[DFT-PBEsol] GaSe (Fm-3m): density of states within about 0.2 eV of the Fermi level = 0.400 states/eV per atom, mean Fermi velocity = 10.20 10⁵ m/s, energy relative to the I4/mmm structure = 5.12 meV/atom
[r2SCAN+SOC] SnZr2La (Cmcm): density of states within about 0.2 eV of the Fermi level = 0.917 states/eV per atom
[DFT-PBEsol] Zn3N2 (Fmmm), uniaxially strained by -2.4% along [001] (remark: doubtful: it relaxed to a cell whose proportions differ from the given one's by over 8%): density of states within about 0.2 eV of the Fermi level = 0.076 states/eV per atom, energy relative to the unstrained cell = 5.993 meV/atom, uniaxial stress, positive in tension = -7.087 GPa
[DFT (LDA)] MnFe6 (C2/m) (remark: not the ground state): density of states within about 0.2 eV of the Fermi level = 1.671 states/eV per atom, largest spin moment on one atom = 0.000 μB
[DFT-PBEsol] AlOs8 (I4/mmm): density of states within about 0.2 eV of the Fermi level = 1.120 states/eV per atom
[DFT-PBEsol] La2NaSe3 (P-3m1): density of states within about 0.2 eV of the Fermi level = 0.313 states/eV per atom
[DFT-PBEsol] Sn2CuBeAs4 (I-4): density of states within about 0.2 eV of the Fermi level = 0.365 states/eV per atom
[hybrid DFT (HSE06)] Pt2HfSe5Te (P3m1) (remark: doubtful: the average over energy may be far from the value at the Fermi level itself, and can even change the other way): density of states within about 0.2 eV of the Fermi level = 0.055 states/eV per atom
[WC] InY3Mg2 (P-3m1): density of states within about 0.2 eV of the Fermi level = 0.934 states/eV per atom
[hybrid DFT (HSE06)] Ni2Mo5 (C2/m): density of states within about 0.2 eV of the Fermi level = 0.535 states/eV per atom
[DFT (r2SCAN)] Al5NAs2Bi2 (R3m): density of states within about 0.2 eV of the Fermi level = 0.151 states/eV per atom
[r2SCAN+SOC] Cd4Sb2S (I4/mmm), on the lattice of Ca4Sb2S: density of states within about 0.2 eV of the Fermi level = 0.446 states/eV per atom